Simulation summary

PBEsol ΔSCF on r2SCAN+rVV10 geometries run on fluorinated (1̄11) face of monoclinic-phase HfO₂ carrying 18.3 fluorine atoms per square nanometer, Xe atom (bonded to 2 F) of intact adsorbed XeF2, surface concentration Γ = 0.76 nm⁻² (remark: its lab check passed, but had no case like this; the surface is metastable, as it has a lower form; a bond of the surface opens; less sure, as electrons probably drifted into a level that the hole pulls down) finished: core-level Xe 3d5/2 binding energy (from the vacuum level of the adsorbate-free surface, calibrated to one measured line) = 679.42 eV